We ran HSE06 with spin-orbit coupling where it matters, averaged at 300 K, over all directions on Tl2MgSnSe4 (I-42m) and found that its direction-averaged hole mass from HSE06 is 0.46 mₑ. When LaIn3S6 (P21/m) is calculated with r2SCAN+rVV10, the shear modulus of elasticity is 29 GPa and the Young's modulus E is 78 GPa. When Al2AuZr (P4/mmm, tetragonal) is calculated with DFT-r2SCAN, the D_calc is 8.17 g cm⁻³, the formation energy with respect to competing phases is 33 meV per atom, the cohesion energy is 4.68 eV/atom and the D(E_F) is 0.39 per eV per atom. When the (0001) face of Fe2Si (diiron silicide) (P-3m1, trigonal) is calculated with DFT-r2SCAN, the O adsorption energy (r2SCAN) is -0.50 eV, the N adsorption energy (r2SCAN) is -0.70 eV and the r²SCAN adsorption energy difference ΔE_N* − ΔE_O* is -0.196 eV. We ran r2SCAN+rVV10 on GeSiTe3 (P-1, triclinic) and found that its D_calc is 4.59 g cm⁻³, its formation energy with respect to competing phases is 45 meV per atom and its cohesion energy is 3.31 eV/atom. When Bi2Ra3O8 (R-3m, rhombohedral) is calculated with DFT-r2SCAN, the average volume per atom is 19.6 Å^3/atom. When CsCl-type MnV(211) is calculated with DFT-r2SCAN, the WF is 3.92 eV. When chalcopyrite copper gallium ditelluride is calculated with DFT-HSE06, the p-type Fermi surface complexity factor calculated with the HSE06 hybrid functional is 1.4, the smallest eigenvalue of the HSE06 hole effective mass tensor is 0.38 mₑ, the m_h* in the heaviest direction (HSE06) is 0.39 mₑ, the HSE06 minimum direct VB1–VB2 splitting near the VBM is 0.02 eV, the assured hole Fermi surface complexity factor (HSE06) is 1.4 and the assured hole density-of-states effective mass (HSE06) is 0.48 mₑ. We ran DFT-r2SCAN on Hg7PbTl24Br40(112) (I-4m2, tetragonal) (remark: perhaps lowered by a distortion) and found that its γ_surf is 0.12 J m-2. We ran DFT-r2SCAN on TcK3N3 (P2_1/c, monoclinic) and found that its average volume per atom is 19.4 Å^3/atom. When Bi2Pb4S7 (Cmcm, orthorhombic) is calculated with r2SCAN+rVV10, the shear modulus of elasticity is 19 GPa and the Young's modulus E is 50 GPa. We ran r2SCAN+rVV10 on the (0001) surface of Bi2Se (P-3m1) and found that its WF is 4.64 eV. We ran DFT-r2SCAN on a N interstitial defect in ordered Hf0.5Zr0.5O2 (P2_1/c, monoclinic) and found that its binding energy E_b of one inserted N atom is -4.51 eV, its relaxation volume of one N interstitial is 5.4 Å³ and its change in the cell's net magnetic moment due to a single nitrogen interstitial is 1 μB. We ran the study of a defect in DD-RSH-CAM (with r2SCAN's lattice and size correction) on an Al interstitial defect in Ga2ZnSiAs4 (I-42m, tetragonal) and found that its DD-RSH-CAM donor transition level below the conduction band minimum is 0.08 eV, its DD-RSH-CAM acceptor ionisation energy of the defect, measured from the valence band edge is 1.74 eV and its DD-RSH-CAM energy separation between the deepest defect level and the nearer of the VBM and CBM is 0.66 eV. We ran DFT-r2SCAN on the (110) surface of Nd3FeO6 (Cmc21) (remark: 4f levels left out) and found that its ionization energy is 4.34 eV. When GaInTe3 (Cc, monoclinic) is calculated with DFT-r2SCAN, the E_form is -0.42 eV/atom.